First-principles data

At the vdW-DF level, Ca2PdAu3In2 (P3m1, #156) (+1% biaxial strain parallel to (0001)) shows a computed energy gap of 0.0 eV. At the PBE0-1/3 level, C16H8S3 (P2_12_12_1, #19) shows a computed energy gap of 4.8 eV. According to HSE12, Ru2PtAl3 (P4/mmm, #123) (P = 10 GPa) has a computed energy gap of 0.0 eV. At the HSEsol level, PbSrCrSnO6 (F-43m, #216) shows a computed energy gap of 0.0 eV.